Computed values

1. O vacancy with 2 H atoms added near the interface between Al<sub>2</sub>O<sub>3</sub> and Ge(001), located 0.4 Å into the amorphous Al<sub>2</sub>O<sub>3</sub> film from interface 1, the upper (001) germanium surface: r2SCAN meta-GGA (remark: one site in one model; shallow levels aren't counted; the passivant doesn't stay bonded at the defect) stable charge q for E<sub>V</sub> ≤ E<sub>F</sub> ≤ E<sub>C</sub> of Ge 0.00 e